First-principles data

Within r²SCAN, Cu2Bi [P63/mmc] is found to have an E_f of 0.41 eV per atom.
Within vdW-DF-C09, Pt1 S4 W1 [P2/m, monoclinic] (remark: doubtful: it includes the strain energy of another functional's geometry) is found to have an E_f of -0.54 eV per atom.
In5N3As2 [I4/mmm] was studied in GGA-PBEsol, where its volume per atom equals 17.5 Å3/atom.
Within PET-OMat-S (machine-learned potential), Hg3 Pb1 S2 Se2 [Fmm2, orthorhombic] is found to have a frequency of the lowest Γ-point optical mode (negative values denote imaginary frequencies) of 19.18 cm-1.